Calculated properties

When the (010) surface plane of SiO2 (silica) (space group Cc) (12.8 Å thick) is calculated with WC (remark: doubtful: it includes the strain energy of another functional's geometry), the surface energy is 1.8 J/m2. In the lab, SiO2 (amorphous) shows a mean surface energy of 0.259 J/m² (296 K, surface in air, HF solution calorimetry). We ran revPBE+D3(BJ) on the (010) surface plane of BaSr (space group Cmmm) (6.7 Å thick) (remark: doubtful: it includes the strain energy of another functional's geometry) and found that its surface energy is 0.5 J/m2. When a neutral N vacancy in ScInN2 (space group R-3m) (28-atom cell) is calculated with PBE (remark: doubtful), the net spin moment of the cell is 0.317 μB and the largest spin moment on one atom is 0.020 μB. We ran PBE on the (110) surface of MoGeSi (space group I4mm) (9.3 Å film) and found that its surface energy is 1.9 J/m2. When K5Sr2Bi3 (space group I4/mmm) is calculated with vdW-DF, the volume is 46 Å³/atom. We ran PBEsol on the (100) surface plane of TiWO4 (space group I-4m2) (3.9 Å thick) and found that its surface energy is 0.9 J/m2. When the (110) surface of WP (space group I41md) (4.5 Å film) is calculated with PBEsol, the surface energy is 2.1 J/m2. We ran PBEsol on the (110) surface plane of thortveitite-type cadmium pyroarsenate (space group C2/m) (10.9 Å thick) and found that its electron affinity is 5.4 eV.